{"compound": "monoclinic Mg16P16PdSr7", "space_group": "#8", "method": "r²SCANh", "formation energy from the elements [eV per atom]": -1.05}
{"compound": "SrRh3Zn2", "space_group": "P6/mmm", "method": "r²SCAN+rVV10", "shear modulus G [GPa]": 56, "elastic modulus (E) [GPa]": 148}
{"compound": "orthorhombic C", "space_group": "#71", "method": "HSE06+D3", "calculated smallest direct gap [eV]": 1.57, "ρ [g/cm³]": 1.94, "decomposition energy (negative if stable) [meV/atom]": 428, "experiment": "density = 2.25 g/cm³ (3D-polymerized body-centred orthorhombic, phase C, polycrystal, quenched from 13 GPa, 670 K, direct density measurement); C (diamond, Fd-3m): smallest direct gap = 7.4 eV (single crystal, 300 K, type IIa, optical)"}
{"compound": "hexagonal BGaTa2", "space_group": "#194", "method": "r2SCAN", "formation energy from the elements [eV per atom]": -0.55}
{"compound": "rhombohedral Ca4NiO6", "space_group": "#167", "system": "(11-20) surface plane, without spin polarization", "method": "r2SCAN", "surface energy γ [J m⁻²]": 1.10}
{"compound": "tetragonal Ba2HfO6Ti", "space_group": "#99", "system": "(101) surface plane", "method": "r2SCAN", "surface energy γ [J m⁻²]": 1.34}
{"compound": "orthorhombic O4PaSr2", "space_group": "#55", "method": "PBEsol+U, of the electrons alone, at long wavelengths", "birefringence magnitude": 0.059, "index of refraction (n)": 2.022}
{"compound": "triclinic BiCr8F48Mg3", "space_group": "#1", "method": "r²SCAN+U+rVV10", "V/N [A^3/atom]": 12.3}
{"compound": "orthorhombic Ir4Pr3Si4", "space_group": "#71", "system": "neutral Pr vacancy (V_Pr), praseodymium-rich environment", "method": "r2SCAN", "formation energy E_f [eV]": 4.28}
{"compound": "Cd(SH)Br", "space_group": "P63mc", "method": "r²SCAN+rVV10", "shear modulus G [GPa]": 9, "elastic modulus (E) [GPa]": 24}
{"compound": "ReGa26As27", "space_group": "F-43m", "method": "r²SCANh", "ρ [g/cm³]": 5.48, "decomposition energy (negative if stable) [meV/atom]": 45}
{"compound": "monoclinic Mo2O8Zr", "space_group": "#12", "method": "G0W0 with spin-orbit coupling", "calculated energy gap [eV]": 4.85}
{"compound": "trigonal GeInS3", "space_group": "#162", "method": "HSE06", "calculated smallest direct gap [eV]": 2.64, "calculated energy gap including spin-orbit interaction [eV]": 2.02}
{"compound": "ZnHf3N2", "space_group": "P63/mmc", "system": "neutral Zn vacancy, Zn-rich", "method": "r2SCAN", "formation energy E_f [eV]": 2.20}
{"compound": "tetragonal ordered CdTe0.25Se0.75", "space_group": "#121", "method": "r²SCAN+rVV10", "magnetic moment per atom [μ_B/atom]": 0.00}
{"compound": "tetragonal CoGa5Zr", "space_group": "#123", "system": "(113) surface plane, without spin polarization", "method": "PBEsol", "work function [eV]": 4.32}
{"compound": "monoclinic O6Si2Zr", "space_group": "#15", "method": "r2SCAN", "remark": "without LO-TO splitting", "highest Γ-point phonon frequency [cm⁻¹]": 1109}
{"compound": "rhombohedral Ni2ScSn2Zr", "space_group": "#160", "method": "r²SCAN+rVV10", "ρ [g/cm³]": 7.16, "decomposition energy (negative if stable) [meV/atom]": 16, "cohesive energy [eV per atom]": 5.20, "density of states at the Fermi level [per eV per atom]": 0.59}
{"compound": "MgV2O6", "space_group": "C2/m", "system": "Zr on V's site", "method": "the study of a defect (r²SCAN, along one configuration coordinate)", "FWHM of the defect emission band at 300 K [eV]": 0.56, "defect Huang-Rhys factor S": 13.1}
{"compound": "Cu2ZnSnTe3Se", "space_group": "Cm", "method": "r2SCAN", "formation energy from the elements [eV per atom]": -0.31}
{"compound": "Fe53As", "space_group": "R32", "method": "r2SCAN", "maximum on-site magnetic moment [μB]": 3.12, "magnetic polarization J [T]": 2.56, "spin polarization ratio at the Fermi energy (absolute value) [%]": 43, "energetic preference for ferromagnetism over the lowest-lying alternative ordering [meV per magnetic atom]": 42}
{"compound": "orthorhombic CdGaSbTe", "space_group": "#24", "method": "HSE06", "calculated smallest direct gap [eV]": 1.05, "calculated energy gap including spin-orbit interaction [eV]": 0.81}
{"compound": "tetragonal Mo3O10Sr4", "space_group": "#139", "method": "r2SCAN", "V/N [A^3/atom]": 13.3}
{"compound": "CsHf2(AsO4)3", "space_group": "R-3c", "method": "r2SCAN", "V/N [A^3/atom]": 16.2}